Relaxed structures from a DFT study of an adlayer of iPr-amd on Al-terminated NiAl(100)

They can include metastable forms and reference structures, such as a clean host or a free molecule. Learned potentials proposed many of the starting structures, and made any amorphous part.

A slab (Al72C8H17N2Ni54), relaxed in rev-vdW-DF2 with the first 72 atoms held:
153
Lattice="12.2214 0 0 0 12.2214 0 0 0 27.5" pbc="T T F"
Al 2.037 0 6
Al 6.111 0 6
Al 10.184 0 6
Al 0 2.037 6
Al 4.074 2.037 6
Al 8.148 2.037 6
Al 2.037 4.074 6
Al 6.111 4.074 6
Al 10.184 4.074 6
Al 0 6.111 6
Al 4.074 6.111 6
Al 8.148 6.111 6
Al 2.037 8.148 6
Al 6.111 8.148 6
Al 10.184 8.148 6
Al 0 10.184 6
Al 4.074 10.184 6
Al 8.148 10.184 6
Ni 0 0 7.44
Ni 4.074 0 7.44
Ni 8.148 0 7.44
Ni 2.037 2.037 7.44
Ni 6.111 2.037 7.44
Ni 10.184 2.037 7.44
Ni 0 4.074 7.44
Ni 4.074 4.074 7.44
Ni 8.148 4.074 7.44
Ni 2.037 6.111 7.44
Ni 6.111 6.111 7.44
Ni 10.184 6.111 7.44
Ni 0 8.148 7.44
Ni 4.074 8.148 7.44
Ni 8.148 8.148 7.44
Ni 2.037 10.184 7.44
Ni 6.111 10.184 7.44
Ni 10.184 10.184 7.44
Al 2.037 0 8.881
Al 6.111 0 8.881
Al 10.184 0 8.881
Al 0 2.037 8.881
Al 4.074 2.037 8.881
Al 8.148 2.037 8.881
Al 2.037 4.074 8.881
Al 6.111 4.074 8.881
Al 10.184 4.074 8.881
Al 0 6.111 8.881
Al 4.074 6.111 8.881
Al 8.148 6.111 8.881
Al 2.037 8.148 8.881
Al 6.111 8.148 8.881
Al 10.184 8.148 8.881
Al 0 10.184 8.881
Al 4.074 10.184 8.881
Al 8.148 10.184 8.881
Ni 0 0 10.321
Ni 4.074 0 10.321
Ni 8.148 0 10.321
Ni 2.037 2.037 10.321
Ni 6.111 2.037 10.321
Ni 10.184 2.037 10.321
Ni 0 4.074 10.321
Ni 4.074 4.074 10.321
Ni 8.148 4.074 10.321
Ni 2.037 6.111 10.321
Ni 6.111 6.111 10.321
Ni 10.184 6.111 10.321
Ni 0 8.148 10.321
Ni 4.074 8.148 10.321
Ni 8.148 8.148 10.321
Ni 2.037 10.184 10.321
Ni 6.111 10.184 10.321
Ni 10.184 10.184 10.321
Al 2.054 0.018 11.78
Al 6.103 0.009 11.789
Al 0.021 2.044 11.783
Al 4.069 2.035 11.791
Al 8.139 2.044 11.788
Al 2.044 4.066 11.789
Al 6.113 4.079 11.791
Al 10.164 4.066 11.783
Al 4.082 6.104 11.79
Al 8.129 6.093 11.78
Al 12.215 6.115 11.758
Al 6.103 8.127 11.784
Al 2.033 8.154 11.759
Al 10.193 8.155 11.766
Al 4.082 10.205 11.783
Al 8.154 10.178 11.758
Al 12.214 10.176 11.766
Al 10.191 12.215 11.758
Ni 10.198 2.02 13.243
Ni 12.204 4.087 13.248
Ni 1.999 6.15 13.171
Ni 10.203 6.122 13.183
Ni 8.163 8.167 13.183
Ni 2.025 10.166 13.183
Ni 6.126 10.171 13.245
Ni 8.185 12.183 13.171
Ni 12.202 12.206 13.183
Ni 6.081 2.066 13.29
Ni 4.101 4.048 13.294
Ni 4.061 8.165 13.251
Ni 12.209 8.16 13.286
Ni 10.199 10.17 13.287
Ni 4.096 0.055 13.362
Ni 2.089 2.061 13.368
Ni 8.093 4.051 13.361
Ni 6.088 6.059 13.37
Al 0.004 2.026 14.618
Al 8.155 1.958 14.619
Al 10.173 4.08 14.619
Al 2.027 4.155 14.618
Al 3.993 6.12 14.621
Al 12.209 6.114 14.637
Al 8.198 6.161 14.568
Al 6.123 8.143 14.619
Al 10.163 8.124 14.647
Al 2.034 8.161 14.637
Al 0.023 10.206 14.647
Al 4.067 10.197 14.621
Al 8.152 10.173 14.638
Al 1.986 12.171 14.568
Al 6.189 12.215 14.621
Al 10.196 12.217 14.637
Al 4.102 2.07 14.752
Al 6.08 4.045 14.752
H 2.838 0.767 16.57
H 7.447 5.242 16.57
N 4.291 2.2 16.687
N 5.963 3.84 16.688
C 5.168 2.978 17.345
C 3.353 1.292 17.408
C 6.906 4.744 17.408
H 1.748 2.754 17.459
H 5.497 6.395 17.472
H 8.404 3.183 17.651
H 4.863 11.966 17.663
C 2.213 2.015 18.131
C 6.226 5.905 18.137
C 3.991 0.147 18.202
C 8.032 4.065 18.195
H 8.869 4.773 18.292
H 3.256 11.555 18.298
H 1.441 1.281 18.41
H 6.986 6.653 18.413
C 5.319 2.823 18.839
H 6.072 2.045 19.039
H 2.523 2.538 19.046
H 5.699 5.61 19.055
H 4.305 0.43 19.215
H 7.742 3.754 19.207
H 4.388 2.518 19.314
H 5.654 3.744 19.314

A slab (Al72C8H17N2Ni54), relaxed in rev-vdW-DF2 with the first 72 atoms held:
153
Lattice="12.2214 0 0 0 12.2214 0 0 0 27.5" pbc="T T F"
Al 2.037 0 6
Al 6.111 0 6
Al 10.184 0 6
Al 0 2.037 6
Al 4.074 2.037 6
Al 8.148 2.037 6
Al 2.037 4.074 6
Al 6.111 4.074 6
Al 10.184 4.074 6
Al 0 6.111 6
Al 4.074 6.111 6
Al 8.148 6.111 6
Al 2.037 8.148 6
Al 6.111 8.148 6
Al 10.184 8.148 6
Al 0 10.184 6
Al 4.074 10.184 6
Al 8.148 10.184 6
Ni 0 0 7.44
Ni 4.074 0 7.44
Ni 8.148 0 7.44
Ni 2.037 2.037 7.44
Ni 6.111 2.037 7.44
Ni 10.184 2.037 7.44
Ni 0 4.074 7.44
Ni 4.074 4.074 7.44
Ni 8.148 4.074 7.44
Ni 2.037 6.111 7.44
Ni 6.111 6.111 7.44
Ni 10.184 6.111 7.44
Ni 0 8.148 7.44
Ni 4.074 8.148 7.44
Ni 8.148 8.148 7.44
Ni 2.037 10.184 7.44
Ni 6.111 10.184 7.44
Ni 10.184 10.184 7.44
Al 2.037 0 8.881
Al 6.111 0 8.881
Al 10.184 0 8.881
Al 0 2.037 8.881
Al 4.074 2.037 8.881
Al 8.148 2.037 8.881
Al 2.037 4.074 8.881
Al 6.111 4.074 8.881
Al 10.184 4.074 8.881
Al 0 6.111 8.881
Al 4.074 6.111 8.881
Al 8.148 6.111 8.881
Al 2.037 8.148 8.881
Al 6.111 8.148 8.881
Al 10.184 8.148 8.881
Al 0 10.184 8.881
Al 4.074 10.184 8.881
Al 8.148 10.184 8.881
Ni 0 0 10.321
Ni 4.074 0 10.321
Ni 8.148 0 10.321
Ni 2.037 2.037 10.321
Ni 6.111 2.037 10.321
Ni 10.184 2.037 10.321
Ni 0 4.074 10.321
Ni 4.074 4.074 10.321
Ni 8.148 4.074 10.321
Ni 2.037 6.111 10.321
Ni 6.111 6.111 10.321
Ni 10.184 6.111 10.321
Ni 0 8.148 10.321
Ni 4.074 8.148 10.321
Ni 8.148 8.148 10.321
Ni 2.037 10.184 10.321
Ni 6.111 10.184 10.321
Ni 10.184 10.184 10.321
Al 2.055 0.018 11.78
Al 6.102 0.008 11.79
Al 0.02 2.045 11.783
Al 4.072 2.032 11.792
Al 8.14 2.045 11.79
Al 2.045 4.066 11.788
Al 6.115 4.076 11.792
Al 10.163 4.067 11.783
Al 4.081 6.102 11.788
Al 8.13 6.092 11.78
Al 12.215 6.117 11.758
Al 6.103 8.127 11.783
Al 2.03 8.154 11.758
Al 10.191 8.156 11.766
Al 4.081 10.206 11.783
Al 8.152 10.178 11.759
Al 12.213 10.178 11.766
Al 10.191 12.217 11.759
Ni 10.201 2.025 13.25
Ni 12.207 4.09 13.242
Ni 1.999 6.149 13.173
Ni 10.204 6.127 13.182
Ni 4.057 8.162 13.242
Ni 8.159 8.166 13.185
Ni 2.021 10.165 13.182
Ni 6.123 10.168 13.25
Ni 8.186 12.183 13.171
Ni 12.203 12.21 13.185
Ni 6.083 2.064 13.299
Ni 4.102 4.046 13.289
Ni 12.206 8.162 13.287
Ni 10.197 10.172 13.286
Ni 4.097 0.054 13.372
Ni 2.091 2.059 13.36
Ni 8.094 4.051 13.372
Ni 6.088 6.056 13.36
Al 0.011 2.032 14.619
Al 8.158 1.955 14.621
Al 10.18 4.087 14.618
Al 2.029 4.152 14.619
Al 3.995 6.119 14.619
Al 12.209 6.115 14.637
Al 8.198 6.161 14.568
Al 6.116 8.136 14.619
Al 10.161 8.127 14.647
Al 2.033 8.16 14.637
Al 0.021 10.208 14.647
Al 4.061 10.189 14.618
Al 8.15 10.172 14.637
Al 1.986 12.171 14.568
Al 6.192 12.211 14.621
Al 10.197 12.219 14.637
Al 4.103 2.067 14.755
Al 6.08 4.044 14.755
H 2.732 0.874 16.572
H 7.271 5.418 16.572
N 4.223 2.268 16.691
N 5.879 3.925 16.691
C 5.013 3.134 17.349
C 3.281 1.362 17.41
C 6.783 4.868 17.41
H 8.445 3.471 17.455
H 4.679 11.924 17.455
H 1.799 2.935 17.68
H 5.208 6.348 17.681
C 3.958 0.192 18.128
C 7.954 4.192 18.128
C 2.164 2.042 18.211
C 6.102 5.984 18.211
H 1.32 1.341 18.301
H 6.802 6.829 18.3
H 8.698 4.957 18.402
H 3.194 11.669 18.402
C 4.877 3.27 18.846
H 4.492 0.477 19.045
H 7.67 3.659 19.045
H 4.115 4.032 19.068
H 2.46 2.335 19.226
H 5.81 5.688 19.226
H 4.565 2.337 19.312
H 5.81 3.583 19.312

A slab (Al72C8H17N2Ni54), relaxed in rev-vdW-DF2 with the first 72 atoms held:
153
Lattice="12.2214 0 0 0 12.2214 0 0 0 27.5" pbc="T T F"
Al 2.037 0 6
Al 6.111 0 6
Al 10.184 0 6
Al 0 2.037 6
Al 4.074 2.037 6
Al 8.148 2.037 6
Al 2.037 4.074 6
Al 6.111 4.074 6
Al 10.184 4.074 6
Al 0 6.111 6
Al 4.074 6.111 6
Al 8.148 6.111 6
Al 2.037 8.148 6
Al 6.111 8.148 6
Al 10.184 8.148 6
Al 0 10.184 6
Al 4.074 10.184 6
Al 8.148 10.184 6
Ni 0 0 7.44
Ni 4.074 0 7.44
Ni 8.148 0 7.44
Ni 2.037 2.037 7.44
Ni 6.111 2.037 7.44
Ni 10.184 2.037 7.44
Ni 0 4.074 7.44
Ni 4.074 4.074 7.44
Ni 8.148 4.074 7.44
Ni 2.037 6.111 7.44
Ni 6.111 6.111 7.44
Ni 10.184 6.111 7.44
Ni 0 8.148 7.44
Ni 4.074 8.148 7.44
Ni 8.148 8.148 7.44
Ni 2.037 10.184 7.44
Ni 6.111 10.184 7.44
Ni 10.184 10.184 7.44
Al 2.037 0 8.881
Al 6.111 0 8.881
Al 10.184 0 8.881
Al 0 2.037 8.881
Al 4.074 2.037 8.881
Al 8.148 2.037 8.881
Al 2.037 4.074 8.881
Al 6.111 4.074 8.881
Al 10.184 4.074 8.881
Al 0 6.111 8.881
Al 4.074 6.111 8.881
Al 8.148 6.111 8.881
Al 2.037 8.148 8.881
Al 6.111 8.148 8.881
Al 10.184 8.148 8.881
Al 0 10.184 8.881
Al 4.074 10.184 8.881
Al 8.148 10.184 8.881
Ni 0 0 10.321
Ni 4.074 0 10.321
Ni 8.148 0 10.321
Ni 2.037 2.037 10.321
Ni 6.111 2.037 10.321
Ni 10.184 2.037 10.321
Ni 0 4.074 10.321
Ni 4.074 4.074 10.321
Ni 8.148 4.074 10.321
Ni 2.037 6.111 10.321
Ni 6.111 6.111 10.321
Ni 10.184 6.111 10.321
Ni 0 8.148 10.321
Ni 4.074 8.148 10.321
Ni 8.148 8.148 10.321
Ni 2.037 10.184 10.321
Ni 6.111 10.184 10.321
Ni 10.184 10.184 10.321
Al 2.077 0.004 11.764
Al 6.111 0.001 11.788
Al 4.056 2.035 11.777
Al 8.147 2.036 11.766
Al 0.001 2.065 11.777
Al 2.006 4.064 11.812
Al 6.1 4.085 11.751
Al 10.204 4.077 11.791
Al 4.067 6.112 11.76
Al 8.143 6.121 11.756
Al 12.219 6.098 11.814
Al 2.023 8.144 11.793
Al 6.111 8.144 11.757
Al 10.198 8.151 11.793
Al 0 10.148 11.775
Al 4.077 10.19 11.774
Al 8.164 10.192 11.784
Al 10.177 12.216 11.763
Ni 0.044 12.212 13.069
Ni 10.194 2.018 13.219
Ni 6.108 2.064 13.211
Ni 4.088 4.113 13.193
Ni 8.104 4.117 13.169
Ni 10.155 6.11 13.244
Ni 4.1 8.116 13.198
Ni 8.121 8.134 13.2
Ni 6.139 10.164 13.223
Ni 4.075 0.004 13.343
Ni 8.162 0.017 13.305
Ni 1.973 1.989 13.331
Ni 2.041 6.112 13.268
Ni 6.107 6.116 13.274
Ni 2.021 10.214 13.253
Ni 10.223 10.207 13.295
Ni 12.216 8.175 13.389
Ni 12.198 3.953 13.489
Al 6.13 0.003 14.629
Al 10.19 0 14.617
Al 4.089 2.098 14.566
Al 8.131 2.096 14.587
Al 6.107 4.077 14.627
Al 10.088 4.053 14.628
Al 4.064 6.113 14.644
Al 8.142 6.116 14.638
Al 12.203 6.093 14.628
Al 2.078 8.177 14.633
Al 6.118 8.155 14.634
Al 10.13 8.153 14.638
Al 4.097 10.127 14.573
Al 8.158 10.155 14.636
Al 12.159 1.812 14.728
Al 2.084 4.053 14.653
Al 0.013 10.302 14.689
Al 2.09 12.199 14.71
N 11.306 0.551 16.128
C 0.065 11.585 16.403
N 1.441 12.073 16.45
H 10.127 2.127 16.714
H 3.84 1.175 17.087
C 10.65 1.307 17.253
H 3.873 10.887 17.278
H 8.916 12.191 17.315
H 10.818 10.362 17.43
H 2.418 2.113 17.618
H 0.162 2.571 17.647
C 11.844 10.73 17.588
H 0.277 9.849 17.669
C 2.162 12.161 17.73
C 3.011 1.209 17.818
H 2.476 9.995 17.926
C 9.542 0.561 18.004
C 3.043 10.933 18.006
C 11.627 1.993 18.203
H 8.884 1.298 18.49
H 1.419 12.217 18.541
H 11.865 11.246 18.562
H 3.471 1.301 18.815
H 11.077 2.695 18.848
H 9.923 12.111 18.784
H 12.15 1.281 18.856
H 3.49 10.987 19.012

A slab (Al72C8H17N2Ni54), relaxed in rev-vdW-DF2 with the first 72 atoms held:
153
Lattice="12.2214 0 0 0 12.2214 0 0 0 27.5" pbc="T T F"
Al 2.037 0 6
Al 6.111 0 6
Al 10.184 0 6
Al 0 2.037 6
Al 4.074 2.037 6
Al 8.148 2.037 6
Al 2.037 4.074 6
Al 6.111 4.074 6
Al 10.184 4.074 6
Al 0 6.111 6
Al 4.074 6.111 6
Al 8.148 6.111 6
Al 2.037 8.148 6
Al 6.111 8.148 6
Al 10.184 8.148 6
Al 0 10.184 6
Al 4.074 10.184 6
Al 8.148 10.184 6
Ni 0 0 7.44
Ni 4.074 0 7.44
Ni 8.148 0 7.44
Ni 2.037 2.037 7.44
Ni 6.111 2.037 7.44
Ni 10.184 2.037 7.44
Ni 0 4.074 7.44
Ni 4.074 4.074 7.44
Ni 8.148 4.074 7.44
Ni 2.037 6.111 7.44
Ni 6.111 6.111 7.44
Ni 10.184 6.111 7.44
Ni 0 8.148 7.44
Ni 4.074 8.148 7.44
Ni 8.148 8.148 7.44
Ni 2.037 10.184 7.44
Ni 6.111 10.184 7.44
Ni 10.184 10.184 7.44
Al 2.037 0 8.881
Al 6.111 0 8.881
Al 10.184 0 8.881
Al 0 2.037 8.881
Al 4.074 2.037 8.881
Al 8.148 2.037 8.881
Al 2.037 4.074 8.881
Al 6.111 4.074 8.881
Al 10.184 4.074 8.881
Al 0 6.111 8.881
Al 4.074 6.111 8.881
Al 8.148 6.111 8.881
Al 2.037 8.148 8.881
Al 6.111 8.148 8.881
Al 10.184 8.148 8.881
Al 0 10.184 8.881
Al 4.074 10.184 8.881
Al 8.148 10.184 8.881
Ni 0 0 10.321
Ni 4.074 0 10.321
Ni 8.148 0 10.321
Ni 2.037 2.037 10.321
Ni 6.111 2.037 10.321
Ni 10.184 2.037 10.321
Ni 0 4.074 10.321
Ni 4.074 4.074 10.321
Ni 8.148 4.074 10.321
Ni 2.037 6.111 10.321
Ni 6.111 6.111 10.321
Ni 10.184 6.111 10.321
Ni 0 8.148 10.321
Ni 4.074 8.148 10.321
Ni 8.148 8.148 10.321
Ni 2.037 10.184 10.321
Ni 6.111 10.184 10.321
Ni 10.184 10.184 10.321
Al 2.004 0.004 11.773
Al 10.169 0.002 11.811
Al 0.012 2.024 11.79
Al 4.07 2.049 11.769
Al 8.149 2.02 11.781
Al 2.048 4.06 11.787
Al 6.11 4.069 11.768
Al 10.196 4.079 11.755
Al 4.072 6.109 11.789
Al 8.158 6.123 11.751
Al 12.217 6.109 11.757
Al 2.04 8.142 11.772
Al 6.105 8.168 11.783
Al 10.179 8.15 11.757
Al 4.082 10.15 11.768
Al 8.132 10.213 11.813
Al 12.218 10.197 11.787
Al 6.138 12.215 11.777
Ni 4.073 12.191 13.075
Ni 6.083 2.013 13.237
Ni 10.197 2.066 13.235
Ni 8.197 4.125 13.173
Ni 12.212 4.099 13.193
Ni 2.014 6.087 13.234
Ni 6.134 6.109 13.197
Ni 8.178 8.135 13.201
Ni 12.178 8.117 13.19
Ni 2.068 10.196 13.233
Ni 10.185 10.171 13.249
Ni 2.079 2.012 13.307
Ni 4.088 4.056 13.318
Ni 10.187 6.115 13.278
Ni 4.069 8.148 13.339
Ni 0.014 0.006 13.383
Ni 6.056 10.247 13.362
Ni 8.014 0.014 13.478
Al 10.156 0.008 14.623
Al 0.009 2.091 14.632
Al 8.139 2.131 14.572
Al 2.005 4.07 14.647
Al 6.172 4.089 14.582
Al 10.198 4.078 14.64
Al 0.002 6.102 14.637
Al 4.082 6.098 14.631
Al 8.142 6.115 14.632
Al 1.964 8.132 14.572
Al 6.159 8.12 14.582
Al 10.183 8.158 14.645
Al 0.025 10.14 14.624
Al 2.142 12.203 14.642
Al 5.869 0.06 14.745
Al 4.09 2.046 14.678
Al 4.034 10.116 14.726
Al 8.134 10.137 14.654
N 4.587 0.873 16.18
C 3.353 12.122 16.364
N 3.828 10.754 16.458
H 7.189 1.979 17.01
H 7.061 0.209 17.242
H 5.552 8.668 17.21
H 2.012 1.357 17.273
H 5.173 3.454 17.293
H 3.028 8.222 17.328
C 2.418 0.355 17.49
C 5.169 1.289 17.512
H 1.564 11.881 17.54
C 6.691 1.186 17.595
H 6.199 10.241 17.73
C 4.015 10.112 17.771
C 4.715 2.685 17.939
H 3.624 2.802 17.879
H 1.928 9.479 17.948
C 5.409 9.5 17.923
C 2.938 9.055 18.048
H 4.788 0.562 18.245
H 2.859 0.397 18.502
H 3.918 10.888 18.548
H 7.015 1.306 18.641
H 5.549 9.089 18.935
H 5.026 2.893 18.975
H 3.044 8.634 19.061

A slab (Al72C8H17N2Ni54), relaxed in rev-vdW-DF2 with the first 72 atoms held:
153
Lattice="12.2214 0 0 0 12.2214 0 0 0 27.5" pbc="T T F"
Al 2.037 0 6
Al 6.111 0 6
Al 10.184 0 6
Al 0 2.037 6
Al 4.074 2.037 6
Al 8.148 2.037 6
Al 2.037 4.074 6
Al 6.111 4.074 6
Al 10.184 4.074 6
Al 0 6.111 6
Al 4.074 6.111 6
Al 8.148 6.111 6
Al 2.037 8.148 6
Al 6.111 8.148 6
Al 10.184 8.148 6
Al 0 10.184 6
Al 4.074 10.184 6
Al 8.148 10.184 6
Ni 0 0 7.44
Ni 4.074 0 7.44
Ni 8.148 0 7.44
Ni 2.037 2.037 7.44
Ni 6.111 2.037 7.44
Ni 10.184 2.037 7.44
Ni 0 4.074 7.44
Ni 4.074 4.074 7.44
Ni 8.148 4.074 7.44
Ni 2.037 6.111 7.44
Ni 6.111 6.111 7.44
Ni 10.184 6.111 7.44
Ni 0 8.148 7.44
Ni 4.074 8.148 7.44
Ni 8.148 8.148 7.44
Ni 2.037 10.184 7.44
Ni 6.111 10.184 7.44
Ni 10.184 10.184 7.44
Al 2.037 0 8.881
Al 6.111 0 8.881
Al 10.184 0 8.881
Al 0 2.037 8.881
Al 4.074 2.037 8.881
Al 8.148 2.037 8.881
Al 2.037 4.074 8.881
Al 6.111 4.074 8.881
Al 10.184 4.074 8.881
Al 0 6.111 8.881
Al 4.074 6.111 8.881
Al 8.148 6.111 8.881
Al 2.037 8.148 8.881
Al 6.111 8.148 8.881
Al 10.184 8.148 8.881
Al 0 10.184 8.881
Al 4.074 10.184 8.881
Al 8.148 10.184 8.881
Ni 0 0 10.321
Ni 4.074 0 10.321
Ni 8.148 0 10.321
Ni 2.037 2.037 10.321
Ni 6.111 2.037 10.321
Ni 10.184 2.037 10.321
Ni 0 4.074 10.321
Ni 4.074 4.074 10.321
Ni 8.148 4.074 10.321
Ni 2.037 6.111 10.321
Ni 6.111 6.111 10.321
Ni 10.184 6.111 10.321
Ni 0 8.148 10.321
Ni 4.074 8.148 10.321
Ni 8.148 8.148 10.321
Ni 2.037 10.184 10.321
Ni 6.111 10.184 10.321
Ni 10.184 10.184 10.321
Al 2.031 0.021 11.783
Al 6.105 0.003 11.757
Al 0.008 2.002 11.768
Al 4.059 2.065 11.812
Al 8.145 2.05 11.788
Al 2.065 4.068 11.777
Al 6.096 4.075 11.811
Al 10.152 4.078 11.774
Al 4.075 6.094 11.781
Al 8.16 6.098 11.79
Al 12.217 6.122 11.769
Al 2.036 8.143 11.768
Al 10.195 8.134 11.787
Al 6.122 8.153 11.756
Al 4.085 10.197 11.75
Al 8.144 10.183 11.757
Al 12.219 10.182 11.788
Al 10.187 12.215 11.772
Ni 0.001 4.044 13.075
Ni 6.112 2.023 13.25
Ni 10.217 2.049 13.234
Ni 2.01 6.087 13.237
Ni 6.124 6.14 13.234
Ni 4.123 8.199 13.176
Ni 8.139 8.172 13.192
Ni 2.061 10.183 13.191
Ni 10.162 10.161 13.239
Ni 4.102 12.209 13.202
Ni 8.103 12.191 13.188
Ni 12.214 -0.001 13.338
Ni 10.226 6.085 13.309
Ni 0.013 8.13 13.316
Ni 6.112 10.188 13.279
Ni 1.985 2.098 13.359
Ni 8.165 4.079 13.385
Ni 3.943 4.088 13.478
Al 6.109 0.01 14.645
Al 8.173 1.992 14.625
Al 6.084 4.082 14.623
Al 10.293 4.054 14.644
Al 4.067 6.204 14.569
Al 8.156 6.165 14.633
Al 10.153 8.144 14.647
Al 2.096 8.165 14.58
Al 6.126 8.152 14.64
Al 0.012 10.172 14.629
Al 4.066 10.19 14.632
Al 8.149 10.176 14.637
Al 2.082 12.191 14.584
Al 10.109 12.208 14.572
Al 4.06 1.99 14.653
Al 12.185 1.968 14.724
Al 1.797 4.134 14.746
Al 0.017 6.12 14.678
N 0.514 4.949 16.18
C 11.506 3.97 16.366
N 11.984 2.604 16.457
H 3.085 6.131 17.004
H 1.609 0.625 17.229
H 3.017 4.356 17.225
H 11.33 0.024 17.3
H 10.14 5.406 17.274
H 1.032 7.539 17.299
C 10.569 4.415 17.494
C 1.091 5.375 17.511
H 9.732 3.701 17.555
C 2.616 5.319 17.586
C 12.195 1.967 17.769
H 2.147 2.233 17.764
H 10.15 1.208 17.917
C 1.402 1.444 17.942
C 0.6 6.756 17.947
H 11.728 6.844 17.893
C 11.182 0.844 18.025
H 0.735 4.633 18.243
H 12.036 2.731 18.549
H 11.016 4.474 18.503
H 2.941 5.442 18.631
H 11.303 0.421 19.035
H 1.552 1.039 18.955
H 0.912 6.969 18.981

A slab (Al72C16H34N4Ni54), relaxed in rev-vdW-DF2 with the first 72 atoms held:
180
Lattice="12.2214 0 0 0 12.2214 0 0 0 27.5" pbc="T T F"
Al 2.037 0 6
Al 6.111 0 6
Al 10.184 0 6
Al 0 2.037 6
Al 4.074 2.037 6
Al 8.148 2.037 6
Al 2.037 4.074 6
Al 6.111 4.074 6
Al 10.184 4.074 6
Al 0 6.111 6
Al 4.074 6.111 6
Al 8.148 6.111 6
Al 2.037 8.148 6
Al 6.111 8.148 6
Al 10.184 8.148 6
Al 0 10.184 6
Al 4.074 10.184 6
Al 8.148 10.184 6
Ni 0 0 7.44
Ni 4.074 0 7.44
Ni 8.148 0 7.44
Ni 2.037 2.037 7.44
Ni 6.111 2.037 7.44
Ni 10.184 2.037 7.44
Ni 0 4.074 7.44
Ni 4.074 4.074 7.44
Ni 8.148 4.074 7.44
Ni 2.037 6.111 7.44
Ni 6.111 6.111 7.44
Ni 10.184 6.111 7.44
Ni 0 8.148 7.44
Ni 4.074 8.148 7.44
Ni 8.148 8.148 7.44
Ni 2.037 10.184 7.44
Ni 6.111 10.184 7.44
Ni 10.184 10.184 7.44
Al 2.037 0 8.881
Al 6.111 0 8.881
Al 10.184 0 8.881
Al 0 2.037 8.881
Al 4.074 2.037 8.881
Al 8.148 2.037 8.881
Al 2.037 4.074 8.881
Al 6.111 4.074 8.881
Al 10.184 4.074 8.881
Al 0 6.111 8.881
Al 4.074 6.111 8.881
Al 8.148 6.111 8.881
Al 2.037 8.148 8.881
Al 6.111 8.148 8.881
Al 10.184 8.148 8.881
Al 0 10.184 8.881
Al 4.074 10.184 8.881
Al 8.148 10.184 8.881
Ni 0 0 10.321
Ni 4.074 0 10.321
Ni 8.148 0 10.321
Ni 2.037 2.037 10.321
Ni 6.111 2.037 10.321
Ni 10.184 2.037 10.321
Ni 0 4.074 10.321
Ni 4.074 4.074 10.321
Ni 8.148 4.074 10.321
Ni 2.037 6.111 10.321
Ni 6.111 6.111 10.321
Ni 10.184 6.111 10.321
Ni 0 8.148 10.321
Ni 4.074 8.148 10.321
Ni 8.148 8.148 10.321
Ni 2.037 10.184 10.321
Ni 6.111 10.184 10.321
Ni 10.184 10.184 10.321
Al 2.034 0.015 11.775
Al 0.014 2.031 11.77
Al 4.058 2.014 11.761
Al 8.131 2.052 11.758
Al 2.02 4.059 11.758
Al 6.125 4.08 11.77
Al 10.169 4.096 11.76
Al 4.083 6.127 11.764
Al 8.144 6.096 11.775
Al 12.202 6.142 11.79
Al 6.117 8.145 11.768
Al 2.056 8.163 11.794
Al 10.192 8.154 11.794
Al 0.007 10.187 11.768
Al 4.081 10.178 11.795
Al 8.167 10.169 11.794
Al 6.091 12.191 11.79
Al 10.194 12.206 11.764
Ni 10.166 2.033 13.085
Ni 4.056 4.078 13.085
Ni 8.148 0.013 13.215
Ni 6.123 2.025 13.196
Ni 0.013 4.086 13.197
Ni 2.038 6.098 13.216
Ni 3.999 0.026 13.316
Ni 6.13 6.114 13.293
Ni 10.111 6.085 13.315
Ni 4.181 8.085 13.305
Ni 8.101 8.076 13.26
Ni 0.051 8.227 13.338
Ni 6.161 10.105 13.338
Ni 10.291 10.247 13.304
Ni 1.99 10.257 13.261
Ni 0.019 12.218 13.292
Ni 1.996 2.004 13.354
Ni 8.106 4.107 13.353
Al 10.158 8.162 14.546
Al 4.047 10.17 14.547
Al 10.173 0.096 14.635
Al 8.154 2.027 14.62
Al 4.108 2.111 14.556
Al 12.126 2.062 14.62
Al 6.016 4.049 14.62
Al 10.219 4 14.555
Al 2.044 4.084 14.62
Al 4.063 6.014 14.636
Al 12.211 6.127 14.604
Al 2.126 8.15 14.594
Al 8.237 10.182 14.593
Al 6.1 12.205 14.604
Al 8.12 6.113 14.739
Al 6.158 8.104 14.747
Al 0.046 10.228 14.746
Al 2.009 12.219 14.74
H 2.953 1.593 16.547
H 9.055 4.509 16.545
H 11.242 8.738 16.609
H 5.138 9.598 16.609
N 7.859 6.16 16.679
N 6.339 7.942 16.688
N 0.222 10.393 16.687
N 1.746 12.171 16.68
C 7.044 7 17.339
C 0.928 11.335 17.339
C 2.524 1.005 17.389
C 8.632 5.101 17.387
H 10.463 6.249 17.428
C 5.581 8.989 17.43
C 11.683 9.348 17.429
H 7.177 10.456 17.448
H 4.347 12.068 17.435
H 1.058 7.881 17.456
H 9.927 10.611 17.648
H 0.769 2.27 17.665
H 6.869 3.848 17.669
H 3.827 7.726 17.656
C 3.75 0.464 18.124
C 9.864 5.635 18.119
C 1.724 2.056 18.169
H 2.304 2.994 18.182
H 8.401 3.114 18.182
C 7.828 4.056 18.17
C 0.365 8.356 18.17
C 4.358 8.509 18.221
C 10.457 9.831 18.216
C 6.487 9.982 18.166
H 9.764 8.982 18.338
H 3.664 9.357 18.343
H 4.383 1.306 18.45
H 10.492 4.789 18.442
H 11.974 7.562 18.623
H 5.877 10.776 18.62
C 6.851 6.821 18.827
C 0.73 11.518 18.826
H 12.131 0.016 18.982
H 6.029 6.106 18.988
H 9.628 6.241 19.006
H 0.97 8.81 18.967
H 7.096 9.529 18.96
H 3.508 12.08 19.01
H 1.519 1.778 19.212
H 7.627 4.335 19.213
H 4.59 8.121 19.222
H 10.686 10.22 19.216
H 7.743 6.423 19.311
H 6.583 7.751 19.324
H 0.455 10.591 19.324
H 1.621 11.912 19.313
